First-principles data

formula, symmetry, system, method, remark, result, expt.
B35 FeGe, -, -, LDA, -, D(E) averaged from about 0.2 eV below to about 0.2 eV above EF 0.878 states/eV per atom; spin polarization near EF -64.44 %; highest spin magnetic moment among all atomic sites 1.190 μ_B, "ordered moment = 1.67 μB (hexagonal, for Fe, 4.2 K)"
In₂SbSe(110) surface, "P4/mmm, No. 123", t_film = 11.9 Å, BEEF-vdW, doubtful, D(E) averaged from about 0.2 eV below to about 0.2 eV above EF 0.326 states/eV per atom, -
PdMg₂, "I4/mcm, No. 140", -, HSE06, doubtful, D(E) averaged from about 0.2 eV below to about 0.2 eV above EF 0.218 states/eV per atom, -
ordered Sr₁.₅Ca₀.₅Zn, -, "slab model of the (110) surface, ~8 Å thick, outermost Ca replaced by Ba", BEEF-vdW, -, D(E) averaged from about 0.2 eV below to about 0.2 eV above EF 1.030 states/eV per atom, -
RhV(110) surface, "P4/mmm, No. 123", t_film = 15.3 Å, HISS, -, D(E) averaged from about 0.2 eV below to about 0.2 eV above EF 0.690 states/eV per atom, -
Ba2Cu3Se2O2, I4/mmm, -, r2SCAN, -, D(E) averaged from about 0.2 eV below to about 0.2 eV above EF 0.257 states/eV per atom; shear modulus (VRH average) 37.09 GPa; Young's modulus (Voigt–Reuss–Hill average) 94.27 GPa; C11 136.8 GPa; C12 53.69 GPa; C13 41.38 GPa, -
In₃Rh₂(0001) surface, "P3̄m1, No. 164", t_film = 5.5 Å, TASK, -, D(E) averaged from about 0.2 eV below to about 0.2 eV above EF 0.398 states/eV per atom, -
AgAu₂Nb, -, "slab model of the (110) surface, ~8 Å thick", r2SCAN, -, D(E) averaged from about 0.2 eV below to about 0.2 eV above EF 0.805 states/eV per atom, -
AlCuPt₂(100) surface, "I4/mmm, No. 139", t_film = 4.0 Å, r2SCAN+SOC, -, D(E) averaged from about 0.2 eV below to about 0.2 eV above EF 0.391 states/eV per atom, -
IrMgO₄(001) surface, "P2₁/c, No. 14", t_film = 5.0 Å, r2SCAN, -, D(E) averaged from about 0.2 eV below to about 0.2 eV above EF 0.753 states/eV per atom, -
Zn₅Rh₆B(010) surface, "Immm, No. 71", t_film = 8.9 Å, PBEsol, -, D(E) averaged from about 0.2 eV below to about 0.2 eV above EF 0.611 states/eV per atom, -
GaZnAu₂La(100) surface, "I4̄m2, No. 119", t_film = 4.3 Å, HSE06, -, D(E) averaged from about 0.2 eV below to about 0.2 eV above EF 1.047 states/eV per atom, -
InNi₂Np₂(100) surface, "P4/mbm, No. 127", t_film = 3.5 Å, r2SCAN, not the ground state, D(E) averaged from about 0.2 eV below to about 0.2 eV above EF 0.691 states/eV per atom; spin polarization near EF 24.74 %; highest spin magnetic moment among all atomic sites 4.102 μ_B, -
Ga₂MoTi₃, "P4/mmm, No. 123", -, WC, -, D(E) averaged from about 0.2 eV below to about 0.2 eV above EF 0.597 states/eV per atom, -
Co2Pt2NiAl, C2/m, "(010) surface, 7.4 Å film", vdW-DF-cx, -, D(E) averaged from about 0.2 eV below to about 0.2 eV above EF 1.323 states/eV per atom; spin polarization near EF -62.76 %; highest spin magnetic moment among all atomic sites 1.766 μ_B, -
PdRu₄Si₅, "P4/mmm, No. 123", -, TM, -, D(E) averaged from about 0.2 eV below to about 0.2 eV above EF 0.200 states/eV per atom, -
Hf2CuZn6, P-3m1, -, HSE12s, -, D(E) averaged from about 0.2 eV below to about 0.2 eV above EF 0.497 states/eV per atom, -
Ni₃Pt₂Co(010) surface, "Cm, No. 8", t_film = 3.9 Å, HISS, -, D(E) averaged from about 0.2 eV below to about 0.2 eV above EF 0.214 states/eV per atom; spin polarization near EF -2.98 %, -
Co3Cu, P4/mmm, "(110) surface, 5.2 Å film", HSE06, "doubtful: the cells may be in different spin or electronic states, so their differences needn't come from the stated change", D(E) averaged from about 0.2 eV below to about 0.2 eV above EF 0.274 states/eV per atom; spin polarization near EF -4.88 %; highest spin magnetic moment among all atomic sites 2.107 μ_B, -
TaNi5, Cmmm, "(100) surface, 5.4 Å film", HSE06, -, D(E) averaged from about 0.2 eV below to about 0.2 eV above EF 0.621 states/eV per atom, -
Sn₆AuNi(101̄0) surface, "R3̄, No. 148", t_film = 5.5 Å, r2SCAN, doubtful, D(E) averaged from about 0.2 eV below to about 0.2 eV above EF 0.489 states/eV per atom, -
C14 LuMg₂(101̄0) surface, -, t_film = 5.1 Å, r2SCAN, -, D(E) averaged from about 0.2 eV below to about 0.2 eV above EF 1.090 states/eV per atom, -
Ag₂Pt₃(101) surface, "I4/mmm, No. 139", t_film = 8.3 Å, PBEsol, -, D(E) averaged from about 0.2 eV below to about 0.2 eV above EF 0.922 states/eV per atom, -
ZnCuMg₆(100) surface, "I4/mmm, No. 139", t_film = 4.4 Å, HISS, -, D(E) averaged from about 0.2 eV below to about 0.2 eV above EF 0.425 states/eV per atom, -